Compound, Symmetry, Case, Method, Remark, Result
ordered Sr0.5Ca0.5Ga2O4, "Imm2, orthorhombic", "neutral Sr_i, 28-atom cell, μi = μi(pure element)", LDA, doubtful: it includes the strain energy of another functional's geometry, formation enthalpy -1.3 eV
Ti4Nb4Mo4Co3Cu, "P-43m, cubic", -, HSE06, doubtful: it includes the strain energy of another functional's geometry, ΔH_mix relative to TiNbMoCo (F-43m) and TiNbMoCu (F-43m) 23.45 meV per atom
Hf3SiC(110) slab, "Cmcm, orthorhombic", 9.7-Å-thick slab, rev-vdW-DF2, -, WF 3.7 eV
MnAu2Zn(110) slab, "Fm-3m, cubic", 6.6-Å-thick slab, optPBE-vdW, -, WF 4.7 eV
shandite-type Pd3Pb2Se2, -, "neutral v_Se, 28 atoms per supercell", HSE06, -, density of states within about 0.4 eV of the Fermi energy 0.263 states/eV per atom
Cu2CrSe4, -, "Bi_Cu in a sheet, on 1 of 8 sublattice sites", r²SCAN, -, total magnetization of the cell 2 μB; maximum local spin moment 1.593 μB
La4Ag3Sn, "I4/mmm, tetragonal", -, PET-OMat-S (machine-learned potential), -, lowest zone-center optical phonon frequency (negative if imaginary) 38.76 cm-1
Sr2Zn3Al4Si, "P-4m2, tetragonal", "neutral Si_i, 30-atom cell, μi = μi(pure element)", r²SCAN, -, formation enthalpy 2.8 eV
Ba2Zn2O2SeTe, "P3m1, trigonal", -, PBEsol, -, atomic volume 24 Å³ per atom
Ba3Ti2InO9, "P-3m1, trigonal", "neutral Ti_i, 30-atom cell, μi = μi(pure element)", MS0, doubtful: it includes the strain energy of another functional's geometry, formation enthalpy -2.7 eV
Ta3Mo, -, "(001)-oriented film, ~11 Å slab cut parallel to {332} of the cubic parent structure, with W occupying the outermost Ta sites", PBEsol, -, WF 4.3 eV
PtNi2, -, "(010)-oriented film, around 11 angstroms thick, outermost nickel swapped out for palladium", WC, -, computed band-gap energy 0.0 eV